DFT results

1. rhombohedral GeSiSn2 (R3m, #160), -2% uniaxial strain along [0001]: DFT (LDA) (remark: doubtful) mean carrier speed at the Fermi energy 4.420 10⁵ m/s
2. InGaP2 (R-3m): DFT-PBE (remark: doubtful) mean carrier speed at the Fermi energy 6.680 10⁵ m/s